Computed values

[PBEsol ΔSCF on r2SCAN+rVV10 geometries] fluorine-terminated m-HfO2(001) with a bridging F density of 7.6 nm⁻², surface Hf atom (bonded to 4 O and 2 F, and to Cl of the adsorbate; 1.0 Å below the adsorbate-free surface's top heavy atom; Hf-O 2.02 to 2.24 Å, Hf-F 2.08 to 2.11 Å, Hf-adsorbate Cl 2.75 Å) beside intact adsorbed AlCl3, coverage 0.95 per nm² (remark: its lab check passed, but had no case like this; one of several forms of this termination; the surface is metastable, as it has a lower form; less sure for a transition metal in a compound): ΔEB(Hf 4f7/2) relative to the substrate line = 0.60 eV